r²SCAN run on hcp Sc [P63/mmc], at 6 GPa finished: density of states within about 0.2 eV of the Fermi energy = 1.731 states/eV per atom, average band velocity magnitude at E_F = 2.680 10⁵ m/s
revTPSS run on Mn₂Co₃Ni₃ [P4̄m2] finished: density of states within about 0.2 eV of the Fermi energy = 1.273 states/eV per atom, spin polarisation of the electronic states near the Fermi level = -3.67 %, maximum spin magnetic moment on a single atom = 3.122 μB
r²SCAN run on MnCoAlSi [F4̄3m], +1.5% axial strain in the [111] direction (remark: doubtful) finished: density of states within about 0.2 eV of the Fermi energy = 0.620 states/eV per atom
PBE run on WN [F-43m] finished: density of states within about 0.2 eV of the Fermi energy = 0.905 states/eV per atom, average band velocity magnitude at E_F = 4.881 10⁵ m/s